An O atom (of a hydroxyl; neighbours Zn at 1.94 Å (which has 4 O), Zn at 1.95 Å (4 O), In at 2.56 Å (4 O); H at 0.995 Å; 1.0 Å from the defect) at interstitial H (charge -1; as a hydroxyl; nearest metals Zn at 2.4 Å, Zn at 2.4 Å, Zn at 2.4 Å, Zn at 2.9 Å and Zn at 3.0 Å) in InGaZnO4 (amorphous) was studied in r2SCAN ΔSCF (remark: a learned potential made the glass; metals trap two of the electrons, and in HSE06 such forms are almost never as stable as charge +1; includes a lasting rearrangement of the glass; without the cell's charged background, about 0.2 eV higher per unit of positive charge), where its ΔBE(O 1s) relative to the O mean in the defect-free film equals 0.85 eV.